sigma-5 (310)[001] symmetric tilt grain boundary in fcc Cu with Al impurity, one solute atom per 0.81 nm² by r²SCAN (remark: this method missed its lab check) → solute binding energy at the most stable site relative to a substitutional site in bulk Cu, negative if bound -0.19 eV